Task: estimate the hybrid DFT (HSE06) result for neutral V(N) (site 1 of 4) in ordered Sn1.5Si1.5N4 (C2) (28-atom cell, from the pure elements).
Answer: formation enthalpy 2.1 eV